| crystal | symmetry | method | result |
|---|---|---|---|
| HoPm3Rb4S8 | R-3m, #166 | r²SCAN+rVV10 | m_e* in the ab plane 0.57 m₀; effective electron mass in the c direction 0.77 m₀ |
| KO4TiY | Pbcm, #57 | r2SCAN | effective electron mass in the c direction 0.60 m₀; electron effective mass along b 0.62 m₀ |
| Cu2O24P6Ti3W | P1, #1 | r²SCAN+U | electron effective mass at 13° from [10−1] 24 m₀ |
| YNb2O5N | P1 | r2SCAN | electron effective mass at 4° from the normal to the bc plane 5.1 m₀; electron effective mass at 9° from the b axis 22 m₀; electron effective mass in a direction tilted 9 degrees from the perpendicular to the ab plane 47 m₀ |
| CeNNaO | R-3m, #166 | r2SCAN | m_e* in the ab plane 22 m₀ |
| AgBr6NpTl | P-31c, #163 | r²SCAN+rVV10 | m_e* in the ab plane 17 m₀; effective electron mass in the c direction 21 m₀ |
| CsRbGeI4 | I4mm | r²SCAN+rVV10 | m_e* in the ab plane 0.13 m₀; effective electron mass in the c direction 16 m₀ |
| C2H6CsF2Ga | C2/c, #15 | r²SCAN+rVV10 | electron effective mass in a direction tilted 27 degrees from the perpendicular to the ab plane 0.49 m₀; electron effective mass along b 0.59 m₀; electron effective mass at 8° from [10−1] 0.62 m₀ |
| wurtzite-stannite Cu2GeS4Zn | Pmn21, #31 | r2SCAN | electron effective mass along the a axis 0.20 m₀; effective electron mass in the c direction 0.21 m₀; electron effective mass along b 0.26 m₀ |
| Br8H2OsRb | P-1, #2 | r²SCAN+rVV10 | electron effective mass along the a axis 1.6 m₀; electron effective mass at 19° from [1−1−1] 27 m₀; electron effective mass at 18° from [01−1] 38 m₀ |
| GePb4S4Te | R3m, #160 | r²SCAN+rVV10 | m_e* in the ab plane 0.22 m₀; effective electron mass in the c direction 0.19 m₀ |
| Ag2IO6Y | R-3, #148 | r2SCAN | m_e* in the ab plane 0.36 m₀; effective electron mass in the c direction 0.38 m₀ |
| RbMg(NH)(NH2) | Pnma | r²SCAN+rVV10 | effective electron mass in the c direction 0.34 m₀; electron effective mass along b 0.39 m₀; electron effective mass along the a axis 0.42 m₀ |
| Mg2Nb2O7 | P-1, #2 | r2SCAN | electron effective mass at 44° from the normal to the ac plane 3.6 m₀; electron effective mass at 39° from the normal to the bc plane 5.6 m₀; effective electron mass at 30° to the c direction 13 m₀ |
| C8H20N2O4 | P-1, #2 | r²SCAN+rVV10 | electron effective mass at 4° from the normal to the ac plane 5.6 m₀; electron effective mass along [101] 39 m₀ |
| Br4CoPd | C2/c, #15 | r²SCAN+U+rVV10 | electron m* at 6° relative to the a axis 0.68 m₀; electron effective mass along b 2.3 m₀; electron effective mass in a direction tilted 6 degrees from the perpendicular to the ab plane 5.0 m₀ |
| Li4YNp3S8 | R-3m | r2SCAN | m_e* in the ab plane 0.34 m₀; effective electron mass in the c direction 0.60 m₀ |
| Na3CdIn3Br8 | R-3m | r²SCAN+rVV10 | m_e* in the ab plane 0.65 m₀; effective electron mass in the c direction 0.53 m₀ |
| P2Zn | Pna21, #33 | r2SCAN | effective electron mass in the c direction 0.45 m₀; electron effective mass along b 0.55 m₀; electron effective mass along the a axis 0.78 m₀ |
| La2O6Tc | P21/c, #14 | r2SCAN | electron effective mass along b 1.6 m₀; electron effective mass at 8° from [10−1] 2.3 m₀; electron effective mass at 23° from [101] 3.1 m₀ |
| O3PbZr | Pbam, #55 | r2SCAN | effective electron mass in the c direction 0.28 m₀; electron effective mass along b 0.42 m₀; electron effective mass along the a axis 0.66 m₀ |
| Br2O11Te6 | Cmcm, #63 | r²SCAN+rVV10 | electron effective mass along b 0.99 m₀; effective electron mass in the c direction 1.0 m₀; electron effective mass along the a axis 2.4 m₀ |
| Br6CaMnSn | P-31c, #163 | r²SCAN+U+rVV10 | m_e* in the ab plane 0.84 m₀; effective electron mass in the c direction 0.59 m₀ |
| C10H6N4O5Zn | P-1 | r²SCAN+rVV10 | electron m* at 14° relative to the a axis 6.9 m₀; electron effective mass at 10° from [101] 16 m₀ |
| BaTiGe3O9 | P-6c2 | r2SCAN | m_e* in the ab plane 6.6 m₀; effective electron mass in the c direction 0.86 m₀ |
| C12H8Br2N4Ni | Pnnm, #58 | r²SCAN+rVV10 | effective electron mass in the c direction 1.5 m₀; electron effective mass along the a axis 6.5 m₀ |
| CuO3RaSr | C2/m, #12 | r2SCAN | electron effective mass along b 0.53 m₀; electron effective mass at 9° from the normal to the bc plane 13 m₀ |
| C6CoCs2N6Na | P21/c, #14 | r2SCAN | electron m* at 16° relative to the a axis 30 m₀; electron effective mass along b 30 m₀; electron effective mass in a direction tilted 16 degrees from the perpendicular to the ab plane 39 m₀ |
| At6TiV | P-31m, #162 | r²SCAN+rVV10 | m_e* in the ab plane 2.1 m₀; effective electron mass in the c direction 1.6 m₀ |
| Ge2O7Sn2 | P-1, #2 | r2SCAN | electron effective mass at 8° from [1−1−1] 0.95 m₀; electron effective mass at 6° from [110] 1.3 m₀; electron effective mass at 23° from [1−11] 3.6 m₀ |
| Ac2HgO2S2 | P-3m1, #164 | r²SCAN+rVV10 | m_e* in the ab plane 0.58 m₀; effective electron mass in the c direction 0.40 m₀ |
| LaNdRb2S4 | P2/m, #10 | r²SCAN+rVV10 | electron m* at 13° relative to the a axis 0.61 m₀; electron effective mass along b 0.62 m₀; electron effective mass in a direction tilted 13 degrees from the perpendicular to the ab plane 0.75 m₀ |